{"formula": "CsK₂FeH₆", "sg": "I4/mmm, no. 139", "xc": "DFT-r2SCAN", "density [g/cc]": 2.97, "ΔE vs. competing phases [meV/atom]": 33, "energy of cohesion [eV/atom]": 2.28}
{"formula": "LuGaN₂", "sg": "P3m1, no. 156", "xc": "DFT-r2SCAN", "density [g/cc]": 8.85, "ΔE vs. competing phases [meV/atom]": 217, "energy of cohesion [eV/atom]": 5.33}
{"formula": "rocksalt rubidium chloride", "sg": "Fm-3m, no. 225", "experiment": "density 2.8 g/cm³ (halite type), cohesive energy 3.3 eV per atom", "xc": "DFT-r2SCAN", "density [g/cc]": 2.77, "energy of cohesion [eV/atom]": 3.25}
{"formula": "TlBa₂SbO₆", "sg": "R-3, no. 148", "xc": "DFT-r2SCAN", "density [g/cc]": 7.74, "ΔE vs. competing phases [meV/atom]": -46, "energy of cohesion [eV/atom]": 4.69}
{"formula": "Mg₂MnPt₃", "sg": "P4/mmm, no. 123", "xc": "DFT-r2SCAN", "density [g/cc]": 12.50, "energy of cohesion [eV/atom]": 4.79, "D(EF) [per eV per atom]": 0.23}
{"formula": "Ba₂O", "sg": "Ibam, no. 72", "xc": "DFT-PBE", "density [g/cc]": 3.26, "energy of cohesion [eV/atom]": 4.02, "D(EF) [per eV per atom]": 0.83}
{"formula": "FeNiP", "sg": "F-43m, no. 216", "case": "no spin", "xc": "DFT-r2SCAN", "density [g/cc]": 7.09, "energy of cohesion [eV/atom]": 4.59, "D(EF) [per eV per atom]": 0.573}
{"formula": "ThB6", "sg": "Pm-3m", "case": "no spin", "experiment": "ThB6 (cubic, Pm-3m): density 6.99 g/cm³, cohesive energy 6.26 eV per atom (atomization energy from thermochemical data at 298 K)", "xc": "DFT-r2SCAN", "density [g/cc]": 7.11, "energy of cohesion [eV/atom]": 6.68, "D(EF) [per eV per atom]": 0.20}
{"formula": "RbAlGe₂O₆", "sg": "C2, no. 5", "xc": "r²SCAN+rVV10", "density [g/cc]": 3.48, "ΔE vs. competing phases [meV/atom]": 83, "energy of cohesion [eV/atom]": 5.22}
{"formula": "LiNbN2", "sg": "P21/m", "xc": "DFT-r2SCAN", "density [g/cc]": 5.05, "ΔE vs. competing phases [meV/atom]": 35, "energy of cohesion [eV/atom]": 5.50}
{"formula": "half-Heusler VFeSb", "case": "no spin", "xc": "r²SCAN+rVV10", "density [g/cc]": 8.04, "energy of cohesion [eV/atom]": 4.34}
{"formula": "RaNpO₃", "sg": "Imma, no. 74", "xc": "DFT-PBE", "density [g/cc]": 9.63, "energy of cohesion [eV/atom]": 6.08, "D(EF) [per eV per atom]": 1.05}